Computed values

When CsCl-type LiAg(110) surface [Pm-3m, #221] (slab thickness = 6.7 Å) is calculated with LDA, the density of states N(E) averaged over approximately EF ± 0.2 eV is 0.296 states/eV per atom.